Pb2SSe, sheet
functional: LDA
remark: doubtful
ionization potential: 4.61 eV

RbCl (space group Pm-3m), -2.4% biaxial strain in the (110) plane
functional: rSCAN
calculated band gap: 5.85 eV
measured: unstrained RbCl (rocksalt, Fm-3m): band gap = 8.2 eV (80 K, direct, Γ15(3/2)-Γ1 interband threshold, optical absorption)

zinc blende BeSe, +2% uniaxial strain along [110]
functional: PBEsol
ε(0): 7.8

CaMnZnF6 (space group P-31c)
functional: PBE+U
volume: 14.1 Å^3/atom

trigonal NbSi2C3 (space group P3m1, no. 156)
functional: PBEsol
E_f: 0.02 eV/atom

trigonal Mo5W3N8 (space group P-3m1, no. 164)
functional: r2SCAN
near-Fermi-level density of states (DOS, window half-width ≈ 0.4 eV): 0.355 states/eV per atom

rhombohedral Bi3SbTe6 (space group R3m, no. 160), +0.5% biaxial strain in the (001) plane
functional: PBE+D3(BJ)
E(ε) − E(0): 0.293 meV atom⁻¹
mean biaxial stress (tension positive): 0.301 GPa

NaNbO3 (space group Pna21), +1.5% biaxial strain in the (001) plane
functional: PET-OMat-S+D3(BJ) (machine-learned potential)
E(ε) − E(0): 2.924 meV atom⁻¹
mean biaxial stress (tension positive): 2.204 GPa

rhombohedral NiFe5 (space group R-3m, no. 166), +0.8% biaxial strain in the (11-20) plane
functional: MEAM (force field)
volume: 13.6 Å^3/atom

tetragonal GeBiSbS4 (space group I-4m2, no. 119)
functional: PBEsol
E_f: -0.22 eV/atom

rhombohedral LiNa3Cl3I (space group R3m, no. 160), -1% biaxial strain in the (0001) plane
functional: LDA
volume: 21.6 Å^3/atom

TaHfSe4 (space group P-6m2)
functional: PBE+D3(BJ)
lowest zone-center optical phonon frequency (negative if imaginary): 27.18 cm-1

cubic LaAs (space group F-43m, no. 216)
functional: RPBE
K_0: 39 GPa
measured: LaAs (Fm-3m): bulk modulus = 92 GPa

trigonal AlInScN3 (space group P3m1, no. 156), P3m1 order with 25% unlike pairs
functional: PBEsol
E_f: -0.98 eV/atom

4H-SiC (space group P6_3mc, no. 186), -1% biaxial strain in the (11-20) plane
functional: MACE-MPA-0 (machine-learned potential)
E(ε) − E(0): 3.499 meV atom⁻¹
mean biaxial stress (tension positive): -5.387 GPa

Hf2S3Se, sheet
functional: r2SCAN
ionization potential: 6.35 eV

monoclinic SnSiO4 (space group C2, no. 5)
functional: r2SCAN
hole effective mass (harmonic mean over directions): 2.032 m_0

orthorhombic FeV3Sr6O14 (space group Amm2, no. 38)
functional: PBE+U
volume: 13.1 Å^3/atom

ferroelectric NbLiO3 (space group R3c, no. 161), started as Cc
functional: PBEsol
D_calc: 4.673 g/cc
mean distance to the closest neighbouring atom: 1.917 Å
a-axis length: 5.133 Å
c: 13.81 Å
shortest interatomic distance involving Nb: 1.884 Å
measured: density = 4.64 g/cm³ (298 K), a = 5.15, c = 13.864 Å (single crystal, congruent composition, Li/Nb = 0.944)

cubic Sn2CaSrO6 (space group Fm-3m, no. 225)
functional: r2SCAN
D_calc: 5.812 g/cc
mean distance to the closest neighbouring atom: 2.187 Å
a-axis length: 8.077 Å
average nearest-neighbor distance at the 6-coordinate Sn site: 2.019 Å

Sc5In3N8 (space group Pmm2), +2.4% uniaxial strain along [010], other dimensions held
functional: PBE
calculated direct band gap: 0.990 eV

hexagonal close-packed Ti
functional: PBE
near-Fermi-level density of states (DOS, window half-width ≈ 0.2 eV): 1.093 states/eV per atom
average Fermi velocity: 2.707 10⁵ m/s

LiSbSe2 (space group R-3m)
functional: PBE
electron effective mass: 0.18 m_0

MnBi2S4, sheet
functional: PBE
ionization potential: 5.50 eV